First-principles data

According to rev-vdW-DF2, a 2D form of zinc metastannate [R3m, #160] (thickness 1 layer) has a formation energy of -1.51 eV per atom.
At the PET-OMat-S (machine-learned potential) level, Hf2Nb4C3 [C2/m] shows a formation energy of -0.55 eV per atom.
At the hybrid DFT (HSE06) level, the Sc2In3 (100) surface [P4/m, #83] (10.6 Å slab) shows a work function of 3.83 eV.
At the rMS-RPBEl level, a neutral Ti vacancy defect (Vac(Ti)) in Ti2Pt2Pd [P4/mbm, #127] (30-atom host supercell, chemical potentials taken from the elemental phases) (remark: doubtful: it includes the strain energy of another functional's geometry) shows a formation energy of 3.17 eV.
At the hybrid DFT (HSE06) level, the MoCu5 (110) surface [P4/mmm, #123] (5.4 Å slab) shows a calculated band gap of 0.00 eV.
According to AM05, ScZrS [P4/nmm, #129] (remark: doubtful: it includes the strain energy of another functional's geometry) has a formation energy of -1.24 eV per atom.
At the DFT (PBEsol) level, a neutral Ta vacancy defect (Vac(Ta)) (3-fold site) in Ta3GaC2 [P63/mmc, #194] (48-atom host supercell, chemical potentials taken from the elemental phases) shows a formation energy of 3.50 eV.
At the vdW-DF-cx level, K3Ta2PbO9 [P-3m1, #164] shows a density of states within about 0.4 eV of the Fermi level of 0.437 states/eV per atom.
At the DFT (PBEsol) level, a (110)-oriented slab of Ba2ZnIn (~14 Å thick, outermost Ba replaced by Ca) shows a density of states within about 0.2 eV of the Fermi level of 0.792 states/eV per atom.
According to DFT (PBEsol), the Co2Pd3 (10-11) surface [R-3m, #166] (6.9 Å slab) has a density of states within about 0.2 eV of the Fermi level of 1.528 states/eV per atom, a spin polarisation near the Fermi level of -44.02 % and a largest spin moment on one atom of 1.980 μB.
According to DFT (r2SCAN), LaYNi2O5 [Pm] has a volume of 12.3 Å³ per atom.
At the DFT (r2SCAN) level, germania [C2/c, #15] shows a formation energy of -1.76 eV per atom. As measured, GeO2 (phase not stated) has a formation enthalpy of -536.8 kJ/mol (298 K).
At the hybrid DFT (HSE06) level, the α-strontium uranate (11-20) surface (5.8 Å slab) shows a calculated smallest direct gap of 3.350 eV.
At the r2SCAN-L level, neutral antisite Hf on the Pt sublattice (Hf(Pt)) in HfPtS2Se2 [P-3m1, #164] (cell size N_atoms = 24) shows a calculated widest gap near the Fermi level of 0.616 eV and a calculated gap between filled and empty levels of 0.616 eV.
According to DFT (PBEsol), the ordered Mg2Si0.25Sn0.75 (111) surface [Pm-3m, #221] (7.7 Å slab) has an electron affinity of 3.11 eV.
According to DFT (PBEsol), a neutral Nb vacancy defect (Vac(Nb)) (next to 12 Co and 4 Nb) in TiNb3Co8 [P3m1, #156] (36-atom host supercell, chemical potentials taken from the elemental phases) has a formation energy of 2.47 eV.
According to DFT (r2SCAN), Li12As2BiP [Imm2, #44] has a formation energy of -0.77 eV per atom.
At the DFT (r2SCAN) level, the BaSrNCl (11-20) surface [R3m, #160] (11.8 Å slab) shows a surface energy of 0.61 J/m².
At the hybrid DFT (HSE06) level, Al3Ga3P5As [P1, #1] shows a shear modulus (Hill average) of 52.34 GPa, a Young's modulus (Hill average) of 130.7 GPa, an energy of mixing from Ga6P5As and Al6P5As in the C2 structure of 2.904 meV/atom, a Poisson's ratio (Hill average) of 0.248, a Vickers hardness (empirical estimate) of 7.903 GPa and a longitudinal speed of sound in a polycrystal of 6.734 km/s.
According to DFT (r2SCAN), Zr5C3N2 [R-3m, #166] has a density of states within about 0.4 eV of the Fermi level of 0.219 states/eV per atom.
According to MACE-MPA-0 (machine-learned potential), BaSrCa2Sb2O [I4mm, #107] has a lowest optical phonon at the zone centre (negative if imaginary) of 59.73 cm⁻¹.
At the DFT (LDA) level, a neutral P vacancy defect (Vac(P)) (site 1 of 2) in cadmium pyrophosphate [P-1, #2] (cell size N_atoms = 44) shows a net spin moment of the cell of 1 μB and a largest spin moment on one atom of 0.382 μB.
At the BEEF-vdW level, BeZnS2 [Cm, #8] (remark: doubtful: it includes the strain energy of another functional's geometry) shows a formation energy of -0.97 eV per atom.
At the hybrid DFT (HSE06) level, the VNiGe (010) surface [Pnma, #62] (7.2 Å slab) (remark: doubtful: it includes the strain energy of another functional's geometry) shows a surface energy of 1.54 J/m².